## Mo (Im-3m, No. 229), [1-10]-oriented step edge on the (110) face, obtained from the unreconstructed stepped (7 7 -2) surface with single-layer steps and 10.9 Å terraces
GGA-PBEsol results
remark: the same calculation in r2SCAN+rVV10 missed its lab check
formation energy per step-edge period: 839 meV
step formation energy β per unit length: 189.6 meV/Å